rev-vdW-DF2//r2SCAN+rVV10 run on W(NtBu)2(NMe2)2 adsorbed on α-cristobalite SiO2(101) with 2.4 OSiMe3 and 2.4 OH per nm², associative (non-dissociative) adsorption at 0.61 nm⁻² (remark: not checked against measurements; one of several forms of this termination) finished: adsorption energy (negative if bound) = -0.72 eV